Computed values

Within hybrid DFT (HSE06), Be_C-V_C in diamond (C) (charge -3, spin 1/2, about Cs symmetry, nucleus: C with 3 C at 1.49 to 1.52 Å, 2.68 Å from the atom with the most spin) is found to have an isotropic HFCC for ¹³C of -9.45 MHz, a ¹³C anisotropic hyperfine parameter b (A∥ = a + 2b) of -0.45 MHz, a site spin magnetisation (Voronoi-cell integration) of 0.001 electrons, an atomic s spin population ρs (PAW sphere) of -0.001 electrons and a PAW-sphere p spin population of the atom of -0.002 electrons. Within r2SCAN on HSE06 geometries, the Cd_Si defect in 4H-SiC in P63mc (4H polytype, charge +1, spin 3/2, on the hexagonal site of Si, about C3v symmetry, nucleus: C with 4 Si at 1.88 to 1.89 Å, 2.88 Å from the atom with the most spin, mean of 3 alike, the higher in isotropic coupling's size of 2 such) (remark: in a test radical the isotropic part was over 25% off the all-electron value) is found to have an isotropic HFCC for ¹³C of 4.60 MHz and a ¹³C anisotropic hyperfine parameter b (A∥ = a + 2b) of 1.78 MHz.